Calculated properties

The (11-20) surface plane of Be2Zr (P6/mmm) (9.5 Å slab) was studied in LDA (remark: doubtful: it includes the strain energy of another functional's geometry), where its surface energy σ equals 2.59 J/m².

The (11-20) surface plane of B2PSb (R3m) (8.6 Å slab) was studied in rev-vdW-DF2 (remark: doubtful: it includes the strain energy of another functional's geometry), where its surface energy σ equals 1.21 J/m².

Within HSE06, the (110) surface plane of Nb3Cr (Fm-3m) (4.5 Å slab) (remark: doubtful: it includes the strain energy of another functional's geometry) is found to have a surface energy σ of 2.35 J/m².

The (100) surface plane of Zr2Ta2WC5 (C2/m) (4.6 Å slab) was studied in PBEsol, where its surface energy σ equals 3.85 J/m².

Within PBEsol, the (110) surface plane of Mg2YNi (Cmcm) (11.1 Å slab) is found to have a surface energy σ of 1.21 J/m².

Within N12, the (101) surface plane of TaNb4Mn5 (P4/mmm) (11.9 Å slab) (remark: doubtful: it includes the strain energy of another functional's geometry) is found to have a surface energy σ of 3.43 J/m².

The (110) surface plane of Ir2NiGe4 (C2/m) (10.1 Å slab) was studied in MACE-MPA-0 (machine-learned potential), where its surface energy σ equals 1.19 J/m².

Within r²SCAN, the (010) surface plane of BeZn3SeTe3 (Cm) (6.2 Å slab) is found to have a surface energy σ of 0.30 J/m².

The (11-20) surface of Ti2Ru4PtAl3 (R3m) (8.5 Å film) was studied in HSE12 (remark: doubtful: it includes the strain energy of another functional's geometry), where its surface energy σ equals 2.82 J/m².

The (11-20) surface plane of ZnSn2Bi (R3m) (4.4 Å slab) was studied in PET-MAD-S 1.6 (machine-learned potential), where its surface energy σ equals 0.24 J/m².

The (101) surface plane of SrGaAlSe4 (P4/nbm) (7.2 Å slab) was studied in PBEsol, where its surface energy σ equals 0.63 J/m².

The (11-20) surface of KBaSb (P63/mmc) (6.0 Å film) was studied in MS2 (remark: doubtful: it includes the strain energy of another functional's geometry), where its surface energy σ equals 0.42 J/m².